First-principles data

[harmonic transition-state theory on optB88-vdW//rev-vdW-DF2] the reaction Ru(dmbd)(CO)3* → Ru(CO)3* + dmbd* on Al-terminated RuAl(100) precovered with 1.9 CH3CH(CH2)CH3 per nm², 1.61 nm² cell, dmbd: 2,3-dimethylbutadiene (remark: the same calculation in rev-vdW-DF2 missed its lab check on clean surfaces' barriers; any barrier to entering the layer is left out; DFT didn't follow the whole path; may be too fast, as any rise to the separated fragments isn't counted): base-10 logarithm of the reaction probability per incident gas molecule at 300 °C, if not blocked by the layer = 0.0
[harmonic transition-state theory on r2SCAN+rVV10//rev-vdW-DF2] N2H4(ads) → NH2NH(ads) + H(ads) on Mo(321) at a Cl precoverage of 7.2 nm⁻², 1.11 nm² surface supercell (remark: the same calculation in rev-vdW-DF2 missed its lab check on clean surfaces' barriers; any barrier to entering the layer is left out): base-10 logarithm of the reaction probability per incident gas molecule at 300 °C, if not blocked by the layer = 0.0
[harmonic transition-state theory on RPBE//rev-vdW-DF2] surface dissociation step H2(ad) → 2 H(ad) on iridium(211) with a pre-existing oxygen coverage of 9.1 atoms per nm², 1.09 nm² surface supercell (remark: the layer has a lower arrangement that the search missed; the search may have missed a lower arrangement of the layer; the saddle is mainly another motion than the bond's breaking): base-10 logarithm of the reaction probability per incident gas molecule at 300 °C, if not blocked by the layer = -4.1
[harmonic transition-state theory on optB88-vdW//rev-vdW-DF2] reaction Rh(MeCp)(chd)* → Rh(chd)* + (MeCp)* on Rh(211) precovered with 1.7 (MeCp) per nm², 1.78 nm² cell, chd: 1,3-cyclohexadiene (remark: the same calculation in rev-vdW-DF2 missed its lab check on clean surfaces' barriers; the layer has a lower arrangement that the search missed; the barrier may be far too high, as the top wasn't joined to the reactant; no saddle, as the path falls straight to the products; may be too fast, as any rise to the separated fragments isn't counted): base-10 logarithm of the reaction probability per incident gas molecule at 300 °C, if not blocked by the layer = 0.0
[harmonic transition-state theory on optB88-vdW//rev-vdW-DF2] reaction Co(tmeda)Cl2* → Co(CH3N(CH3)CH2CHN(CH3)CH3)Cl2* + H* on Si-terminated CoSi2(111) precovered with 5.4 CH3 per nm², 1.49 nm² cell, tmeda: tetramethylethylenediamine (remark: the same calculation in rev-vdW-DF2 missed its lab check on clean surfaces' barriers; the surface itself rearranges; any barrier to entering the layer is left out; only an estimate, as no saddle converged; may be too fast, as any rise to the separated fragments isn't counted): base-10 logarithm of the reaction probability per incident gas molecule at 300 °C, if not blocked by the layer = 0.0
[harmonic transition-state theory on optB88-vdW//rev-vdW-DF2] the reaction SiH2Cl2* → SiH2Cl* + Cl* on Si-terminated C54-TiSi2(111) precovered with 5.9 I per nm², 1.36 nm² cell (remark: the same calculation in rev-vdW-DF2 missed its lab check on clean surfaces' barriers; the layer has a lower arrangement that the search missed; the surface itself rearranges; counts from the reactant's rearranged layer; the saddle is mainly another motion than the bond's breaking): base-10 logarithm of the reaction probability per incident gas molecule at 300 °C, if not blocked by the layer = -12.8
[harmonic transition-state theory on optB88-vdW//rev-vdW-DF2] the reaction SiH3N(CH3)2* → SiH2N(CH3)2* + H* on Ni/Si-terminated NiSi(111) precovered with 0.6 iPr-dad per nm², 1.54 nm² cell, iPr-dad: 1,4-diisopropyl-1,4-diazabutadiene (remark: the same calculation in rev-vdW-DF2 missed its lab check on clean surfaces' barriers; may be too fast, as any rise to the separated fragments isn't counted): base-10 logarithm of the reaction probability per incident gas molecule at 300 °C, if not blocked by the layer = 0.0
[harmonic transition-state theory on RPBE//rev-vdW-DF2] the reaction Sc(Me-amd)Cp2* → Sc(cyclo[CCHCHCHCH])(Me-amd)(Cp)* + H* on Al/Sc-terminated Al3Sc(111) precovered with 6.9 H per nm², 2.03 nm² cell, Me-amd: N,N'-dimethylacetamidinate (remark: the surface itself rearranges; the search may have missed a lower arrangement of the layer; may be too fast, as any rise to the separated fragments isn't counted): base-10 logarithm of the reaction probability per incident gas molecule at 300 °C, if not blocked by the layer = -21.8
[harmonic transition-state theory on rev-vdW-DF2] (CH3)2NNH2(ads) → CH3N(CH2)NH2(ads) + H(ads) on Ru(0001) at a CH3 precoverage of 5.9 nm⁻², 1.02 nm² surface supercell (remark: this method missed its lab check on clean surfaces' barriers; any barrier to entering the layer is left out; may be too fast, as any rise to the separated fragments isn't counted): base-10 logarithm of the reaction probability per incident gas molecule at 300 °C, if not blocked by the layer = -1.5
[harmonic transition-state theory on rev-vdW-DF2] the reaction Si3H8* → SiH3SiH2SiH2* + H* on Si-terminated TaSi2(10-12) precovered with 7.9 CH3O per nm², 1.53 nm² cell (remark: this method missed its lab check on clean surfaces' barriers; the layer has a lower arrangement that the search missed; the surface itself rearranges; counts from the reactant's rearranged layer; the top may be too high, as its layer is in a higher form than the reactant's; the search may have missed a lower arrangement of the layer; may include a further rebuilding of the surface; getting through the layer probably has a higher barrier): base-10 logarithm of the reaction probability per incident gas molecule at 300 °C, if not blocked by the layer = -12.8
[harmonic transition-state theory on optB88-vdW//rev-vdW-DF2] surface reaction H2O_ad → OH_ad + H_ad on Si-terminated Mo3Si(110) in the presence of 17.7 coadsorbed O per nm², 1.35 nm² surface supercell (remark: the same calculation in rev-vdW-DF2 missed its lab check on clean surfaces' barriers; the layer has a lower arrangement that the search missed; the barrier may be far too high, as the path may not begin at the reactant's lowest pose; the surface itself rearranges; counts from the reactant's rearranged layer; the top may be too high, as its layer is in a higher form than the reactant's; may include a further rebuilding of the surface; only an estimate, as no saddle converged; may be too fast, as any rise to the separated fragments isn't counted): base-10 logarithm of the reaction probability per incident gas molecule at 300 °C, if not blocked by the layer = -11.1
[harmonic transition-state theory on RPBE//rev-vdW-DF2] reaction Al(CH3)2Cl* → Al(CH3)2* + Cl* on Al-terminated γ-TiAl(110) precovered with 6.6 I per nm², 1.37 nm² surface supercell (remark: the surface itself rearranges; the layer rearranges into a higher form than its reference, and a lower one may exist; may include a further rebuilding of the surface; any barrier to entering the layer is left out; may be too fast, as any rise to the separated fragments isn't counted): base-10 logarithm of the reaction probability per incident gas molecule at 300 °C, if not blocked by the layer = -13.4
[harmonic transition-state theory on rev-vdW-DF2] *Ni(PF3)4 → *Ni(PF3)3 + *PF3 on the Si-terminated (111) facet of NiSi2 (remark: this method missed its lab check on barriers; only an estimate, as no saddle converged): log10 γ at 300 °C, γ = reaction probability per gas-surface collision = -11.5
[harmonic transition-state theory on r2SCAN+rVV10//rev-vdW-DF2] SiH3N(CH3)2* → SiH2N(CH3)2* + H* over Si-terminated tetragonal WSi2(112) in the presence of 9.6 CO per nm², 1.24 nm² surface supercell (remark: the same calculation in rev-vdW-DF2 missed its lab check on clean surfaces' barriers; the layer has a lower arrangement that the search missed; the barrier may be far too high, as the path may not begin at the reactant's lowest pose; the saddle has no imaginary mode on a rigid slab; the surface itself rearranges; counts from the reactant's rearranged layer; the search may have missed a lower arrangement of the layer; may include a further rebuilding of the surface; the layer is metastable; any barrier to entering the layer is left out; may be too fast, as any rise to the separated fragments isn't counted): base-10 logarithm of the reaction probability per incident gas molecule at 300 °C, if not blocked by the layer = -7.8
[harmonic transition-state theory on optB88-vdW//rev-vdW-DF2] the reaction CoCp2* → Co(cyclo[CCHCHCHCH])(Cp)* + H* on Co/Si-terminated CoSi(100) precovered with 6.4 Cl per nm², 1.56 nm² cell (remark: the same calculation in rev-vdW-DF2 missed its lab check on clean surfaces' barriers; any barrier to entering the layer is left out; may be too fast, as any rise to the separated fragments isn't counted): base-10 logarithm of the reaction probability per incident gas molecule at 300 °C, if not blocked by the layer = 0.0
[harmonic transition-state theory on rev-vdW-DF2] reaction Ni(iPr-amd)2* → Ni(CH3CH(CH3)NC(CH3)NC(CH3)CH3)(iPr-amd)* + H* on Al/Ni-terminated NiAl(110) precovered with 8.5 H per nm², 1.64 nm² cell, iPr-amd: N,N'-diisopropylacetamidinate (remark: this method missed its lab check on clean surfaces' barriers; the barrier may be far too high, as the path may not begin at the reactant's lowest pose; the surface itself rearranges; any barrier to entering the layer is left out; may be too fast, as any rise to the separated fragments isn't counted): base-10 logarithm of the reaction probability per incident gas molecule at 300 °C, if not blocked by the layer = -0.7
[harmonic transition-state theory on optB88-vdW//rev-vdW-DF2] the reaction RhCl(CO)2* → Rh(CO)2* + Cl* on Al/Rh-terminated RhAl(110) precovered with 15.8 Rh per nm², 1.01 nm² cell (remark: the same calculation in rev-vdW-DF2 missed its lab check on clean surfaces' barriers; may be too fast, as any rise to the separated fragments isn't counted): log10 γ at 300 °C, γ = reaction probability per gas-surface collision = 0.0
[harmonic transition-state theory on r2SCAN+rVV10//rev-vdW-DF2] reaction SiH3CH3* → CH3* + SiH3* on Ru/Si-terminated CsCl-type RuSi(110) precovered with 13.4 O per nm², 0.97 nm² surface supercell (remark: the same calculation in rev-vdW-DF2 missed its lab check on clean surfaces' barriers; the layer has a lower arrangement that the search missed; the surface itself rearranges; counts from the reactant's rearranged layer; the top may be too high, as its layer is in a higher form than the reactant's; may include a further rebuilding of the surface): base-10 logarithm of the reaction probability per incident gas molecule at 300 °C, if not blocked by the layer = -35.8
[harmonic transition-state theory on RPBE//rev-vdW-DF2] SiHCl3* → SiCl3* + H* on Si-terminated IrSi(011) (b < a < c) with 19.1 Ir nm⁻² preadsorbed, 1.57 nm² surface supercell (remark: may be too fast, as any rise to the separated fragments isn't counted; further bonds break past the saddle): log10 γ at 300 °C, γ = reaction probability per gas-surface collision = -8.3